Calculated properties

[rev-vdW-DF2] adsorbed NO on the Ni/Si-terminated (111) surface of NiSi, 1.16 nm² of surface per periodic cell (remark: the surface itself rearranges; at best metastable in rev-vdW-DF2; the program warned about an electronic state): Φ at 13.0 adsorbates per nm² = 5.69 eV, q_Bader per adsorbate (average, 13.0 nm⁻²) = -1.17 e
[RPBE on rescaled r2SCAN geometries] Al3Ti (I4/mmm), free-standing 0.64 nm thick (001) film, D022 structure, 3 atomic layers, both faces Al-terminated (remark: this method missed its lab check on elements' work functions): Φ = 4.20 eV
[rev-vdW-DF2] Cp-covered NiSi2(111) surface terminated by Si, 1.54 nm² of surface per periodic cell (remark: at best metastable in rev-vdW-DF2; a forced packing, past saturation): Φ at 6.5 adsorbates per nm² = 3.48 eV, q_Bader per adsorbate (average, 6.5 nm⁻²) = -0.63 e
[rev-vdW-DF2] C adlayer on the mixed Co/Si-terminated CoSi(100) surface, 1.17 nm² of surface per periodic cell (remark: the surface itself rearranges; may be far too high, as forms that rebuild the surface were set aside): Φ at 10.2 adsorbates per nm² = 4.64 eV, q_Bader per adsorbate (average, 10.2 nm⁻²) = -1.55 e
[r2SCAN+rVV10] bare Mo(110), inhibitor layer of trimethoxy(phenyl)silane (bound by SiPh(OMe)3 → SiC9H13O3* + ½ H2), 1.54 nm² cell, 0.7 molecules per nm²: work function (WF) = 3.56 eV
[r2SCAN+rVV10] single Pd atom on freestanding graphene containing a C monovacancy at 2% biaxial tension, as adsorbed, periodic sheet model with 71 atoms: work function on the side with the atom = 4.05 eV
[rev-vdW-DF2] SiH3-covered Si-terminated CoSi2(111), 1.12 nm² of surface per periodic cell: Φ at 3.6 adsorbates per nm² = 4.90 eV, q_Bader per adsorbate (average, 3.6 nm⁻²) = -0.05 e, Φ at 4.5 adsorbates per nm² = 4.70 eV, q_Bader per adsorbate (average, 4.5 nm⁻²) = -0.07 e, Φ at 5.4 adsorbates per nm² = 4.61 eV, q_Bader per adsorbate (average, 5.4 nm⁻²) = -0.09 e
[r2SCAN+rVV10] individual Zn atom on free-standing graphene with a pore-6 defect (six atoms of one ring removed) and 6 N substitutionals on the rim sites, as adsorbed, periodic sheet model with 66 atoms: work function on the side with the atom = 4.06 eV
[rev-vdW-DF2] adsorbed layer of I atoms on Al-terminated Ni2Al3(10-11), 1.21 nm² of surface per periodic cell: Φ at 5.8 adsorbates per nm² = 4.73 eV, q_Bader per adsorbate (average, 5.8 nm⁻²) = -0.67 e, Φ at 6.6 adsorbates per nm² = 4.76 eV, q_Bader per adsorbate (average, 6.6 nm⁻²) = -0.67 e, Φ at 7.4 adsorbates per nm² = 4.84 eV, q_Bader per adsorbate (average, 7.4 nm⁻²) = -0.65 e
[r2SCAN+rVV10] isolated Cr atom on suspended pristine graphene, as adsorbed, periodic sheet model with 72 atoms: work function on the side with the atom = 4.05 eV
[rev-vdW-DF2] F adlayer on the mixed Al/Ni-terminated NiAl(110) surface, 0.94 nm² of surface per periodic cell (remark: the surface itself rearranges; at best metastable in rev-vdW-DF2): Φ at 12.8 adsorbates per nm² = 5.19 eV, q_Bader per adsorbate (average, 12.8 nm⁻²) = -0.90 e
[r²SCAN] Au (No. 225), unsupported 1.75-nm-thick nanosheet with (110) faces, made, 12 monolayers (remark: this method missed its lab check on elements' work functions): Φ = 4.99 eV